| formula | case | theory | remark | isotropic hyperfine coupling constant of ⁶⁷Zn [MHz] | ⁶⁷Zn dipolar hyperfine coupling T (A∥ = a_iso + 2T) [MHz] |
|---|---|---|---|---|---|
| zinc oxide | Li_Zn-N_O complex, charge -1, spin 1/2, about C3v symmetry, nucleus: Zn with 4 O at 1.97 to 2.00 Å, 2.99 Å from the atom with the most spin | r2SCAN on HSE06 geometries | the isotropic part lacks core polarization | -4.50 | 0.30 |